First-principles data

* Al7Cu2Co2Ru4 (No. 8): DFT (PBEsol) density of states N(E) averaged over approximately E_F ± 0.4 eV 0.648 states/eV per atom, spin polarisation of the electronic states near the Fermi level -28.03 %, largest on-site spin moment 1.585 Bohr magnetons
* ZrMg14Li (No. 38), neutral magnesium-site vacancy (site 1 of 7), supercell of 32 atoms: DFT (r2SCAN) density of states N(E) averaged over approximately E_F ± 0.4 eV 0.459 states/eV per atom